Simulation summary

rVV10 predicts that WTi3Se5Te3 (P3m1) (P = 0.5 GPa) has a density of states within about 0.4 eV of the Fermi level of 0.565 states/eV per atom.

PBEsol predicts that Ni3S4 (Fd-3m) (ε_biax = -1.6% in the (001) plane) has a density of states within about 0.4 eV of the Fermi level of 0.570 states/eV per atom, an energy relative to the unstrained cell of 5.058 meV/atom and a mean in-plane stress, positive in tension of -3.418 GPa.

PBEsol gives CsW2N6 (Fd-3m) a density of states within about 0.4 eV of the Fermi level of 0.995 states/eV per atom.

optB88-vdW gives ordered Ba2MgInSi1.5Ge0.5 (Fmm2) (+1% uniaxial deformation along [001]) a density of states within about 0.4 eV of the Fermi level of 0.454 states/eV per atom.

PBE gives CoNiSi4 (R-3m) (-1.6% biaxial strain in the (11-20) plane) a density of states within about 0.4 eV of the Fermi level of 0.212 states/eV per atom, an energy relative to the unstrained cell of 6.906 meV/atom and a mean in-plane stress, positive in tension of -5.430 GPa.

r2SCAN gives ZrNbCN (P4mm) (-1.5% uniaxial deformation along [001]) a density of states within about 0.4 eV of the Fermi level of 0.362 states/eV per atom, an energy relative to the unstrained cell of 4.903 meV/atom and a uniaxial stress, positive in tension of -9.465 GPa.

revPBE gives PdMn (P4/mmm) a density of states within about 0.4 eV of the Fermi level of 0.495 states/eV per atom and a largest spin moment on one atom of 3.648 μB. Measurements on PdMn (CuAuI type, P4/mmm) find an ordered moment of 4.4 μB (for Mn, 298 K, neutron diffraction).

RPBE predicts that Hf5ZrN6 (P-6m2) (-3.6% biaxial strain in the (11-20) plane, other dimensions held) has a density of states within about 0.4 eV of the Fermi level of 0.210 states/eV per atom.